Calculated properties

At the TASK level, V_O with 2 added H near the m-HfO2(001)/a-SiO2 interface (0.5 Å inside the m-HfO2 layer, measured from interface 2) (remark: one site in one model; the passivant doesn't stay bonded at the defect; a nearby site is lower; a lower state of another sort isn't counted; includes a wider rearrangement of the stack; the same calculation in HSE06 missed its lab check) shows a thermodynamic transition level ε(+4/+2) referenced to the valence band maximum of monoclinic HfO2 of 1.78 eV.